Simulation summary

r2SCAN+rVV10 gives the reaction O-H* + HfCp(NMe2)3 → O-Hf(C5H5)(NMe2)2* + HNMe2 (HfCp(NMe2)3 = (cyclopentadienyl)tris(dimethylamido)hafnium) at a full inhibitor layer of trichloro(propyl)silane (bound by Si(nPr)Cl3 + H* → SiC3H7Cl2* + HCl; 2.5 per nm²) on amorphous HfO2 with 6.7 OH/nm² (simulation cell cross-section 1.19 nm²) (remark: a spectator ligand has slipped on or left its metal; an unconfirmed saddle; one patch of a glass that a learned potential made) a r‡(H–N) for the reacting atoms of 1.31 Å, a r‡(Hf–O) for the reacting atoms of 2.12 Å, a r‡(O–H) for the reacting atoms of 1.20 Å and a r‡(Hf–N) for the reacting atoms of 2.29 Å.